## rhombohedral Mn₂FeRuO₆ in R3, no. 146, start: r²SCAN
DFT (r2SCAN) results
band gap of the r2SCAN run from which G0W0 starts: 0.33 eV

## orthorhombic lanthanum cuprate, start: r²SCAN
DFT (r2SCAN) results
band gap of the r2SCAN run from which G0W0 starts: 0.94 eV